DFT results

Al2BP2As in I-4m2, #119 | r2SCAN | m_e*: 0.34 m₀
TiVCN in R3m, #160, point defect O_N (next to 6 Ti), 1 in 8 | r2SCAN | average DOS within approximately ±0.4 eV of the Fermi level: 0.479 states/eV per atom
RhAgTe4 in P2/m, (100) surface, 10.2 Å film | r2SCAN | average DOS within approximately ±0.2 eV of the Fermi level: 0.506 states/eV per atom
pyrochlore Ru2Ca2O7, point defect Os_Ru, 1 in 8 | HSE12s (remark: doubtful: the cells may be in different spin or electronic states, so their differences needn't come from the stated change) | average DOS within approximately ±0.4 eV of the Fermi level: 0.051 states/eV per atom | net spin magnetization integrated over the cell: 0.000 Bohr magnetons